Compound & Symmetry & Case & Functional & Remark & Result \\
\hline
amorphous InGaZnO$_{4}$ with a low mass density of 5.53 g cm⁻³ & - & Zn atom (bonded to 5 O at 1.90 to 2.48 Å), non-defective cell, melt-quench realization 2 & r²SCAN & such values missed their lab check; a learned potential made the glass & quadrupole coupling C_Q of ⁶⁷Zn 33.3 MHz; field-gradient asymmetry η 0.68 \\
amorphous phase of In-Ga-Zn-O with 2:1:1 cation stoichiometry & - & O atom (bonded to 2 In and 2 Zn; to 1 In and 3 Zn without the defect; 3.58 Å from the defect) at interstitial H (charge -1; as a hydroxyl; nearest metals Ga at 2.4 Å, In at 2.7 Å, In at 2.9 Å, Zn at 2.9 Å and In at 3.1 Å) & r²SCAN & such values missed their lab check; a learned potential made the glass; the structure isn't a minimum in HSE06; it may ionize in a larger cell; metals trap two of the electrons, and in HSE06 such forms are almost never as stable as charge +1; includes a lasting rearrangement of the glass & quadrupole coupling C_Q of ¹⁷O 4.01 MHz; field-gradient asymmetry η 0.40 \\
amorphous SiO$_{2}$ surface with an OH density of 4.1 nm⁻² & - & reaction O-[C2H6ClSi]* + HfCl4 → O-HfCl3* + [C2H6ClSi]Cl at a full inhibitor layer of dichlorodimethylsilane (bound by SiMe2Cl2 + H* → SiC2H6Cl* + HCl; 2.8 per nm²), less one molecule per cell,, 1.45 nm² slab cell, gas phase at 10 Pa & transition-state theory on ωB97M-V//r2SCAN+rVV10 & not checked against measurements; one patch of a glass that a learned potential made; the slab has a lower form; with estimated vibrations & log10 of the rate constant of the reaction from the adsorbed state in s⁻¹ (250 °C) -8.0 \\
Ti substituting for W at the (211) twin boundary in C11b WSi2 & - & one solute atom per 0.85 nm² & r²SCAN & not checked against measurements & Rice-Wang change in the work of separation per solute atom (negative if embrittling) (solute at its most stable site on either fracture surface) -0.16 eV; change in the work of separation per area (solute at its most stable site on either fracture surface) -0.03 J/m²; free-surface segregation energy from a substitutional site in bulk WSi2 (negative if bound) (solute at its most stable site on either fracture surface) -0.65 eV \\
single W adatom on one pseudomorphic layer of Ag grown on Mo(110) & - & - & transition-state theory on RPBE with r2SCAN+rVV10's prefactor & not checked against measurements; the clean slab's structure differs between functionals; the added element's arrangement is assumed & rate per path of hopping in the easiest direction (25 °C) 1.1e+08 s⁻¹; rate per path of hopping in the easiest direction (100 °C) 7.5e+08 s⁻¹; rate per path of hopping in the easiest direction (250 °C) 6.9e+09 s⁻¹; rate per path of hopping in the easiest direction (400 °C) 2.4e+10 s⁻¹ \\
extra Li atom in PSG with P:Si = 1:8 & - & charge state +1, E$_{F}$ at midgap, averaged over the lowest-energy site of each cell & PBEsol on r2SCAN geometries & not checked against measurements; the glass is a bond-switching model & solution energy (against bulk Li) -1.93 eV; solution energy (against a free Li atom) -3.61 eV \\
4H-SiC & P63mc & Be on C's site, on the quasi-cubic site of C, net spin 2 μB at charge +2 and 3 μB at charge +1, in a metastable form at charge +2 & HISS & it has rearranged away from the named sites; one charge is never the lowest (negative U); one vibration describes it poorly; the carrier moves to other atoms on the way, and a lower barrier may exist; such barriers missed their lab check, and real ones can be far lower & Marcus capture barrier (electron capture at charge +2) 0.40 eV \\
diamond cubic silicon & Fd-3m, no. 227 & pair made of a substitutional Zn impurity and a substitutional Pt impurity, total spin moment of 0 μB in the 0 charge state and 1 μB in the -1 charge state & HISS & this method missed its lab check & transition level above valence band (0/-1) 1.06 eV; transition level below conduction band (0/-1) 0.36 eV \\
H-free a-SiO_xC_y with 9 at.% C (cell composition Si$_{42}$C$_{10}$O$_{64}$) & - & one HF molecule, closest guest–host pair H···O at 1.63 Å, in one cell's bottleneck, bounded by a ring of 10 Si, 1 C and 9 O and centred 2.41 Å from the nearest atom of the glass without the guest & r2SCAN on r2SCAN+rVV10 geometries & not checked against measurements; the glass is a bond-switching model; for the intact gas, which may also react with the glass; one of the path's saddles is unconfirmed, so the barrier may be too low & barrier to permeation (highest point of the easiest path through the glass, relative to the free gas) -0.07 eV; barrier to diffusion (highest point of the easiest path through the glass, relative to the lowest site) 0.35 eV \\
Al-doped antipolar orthorhombic Pbca ZrO$_{2}$ with 6.25% Al on the cation sites and 1.56% charge-compensating O vacancies on the O sites & - & on a (001) polar-phase template at +2% epitaxial strain, in its own energetically favored orientation, one Zr$_{30}$Al$_{2}$O$_{63}$ quasirandom configuration & DFT-LDA & not checked against measurements; the polar phase is strongly distorted & energy relative to the polar Pca21 film -0.6 meV per formula unit \\
isolated Ti⁰–Cs⁰ atom pair & - & lowest-energy state found, classical scattering from the repulsive branch, as a function of c.m. collision energy & scalar-relativistic CCSD(T) & not checked against measurements; a point of its curve is missing; less sure, as one determinant describes the pair poorly & momentum-transfer cross section (at 100 eV) 4.94 Å²; momentum-transfer cross section (at 300 eV) 2.97 Å²; momentum-transfer cross section (at 1000 eV) 1.50 Å²; momentum-transfer cross section (at 3000 eV) 0.767 Å² \\
the gas-phase reaction Zn(iPr)2 + NH3 → Zn(iPr)(NH2) + C3H8 & - & - & ωB97M(2)//PBE0-D3(BJ) & not checked against measurements & reaction enthalpy at 298 K -57.5 kJ/mol \\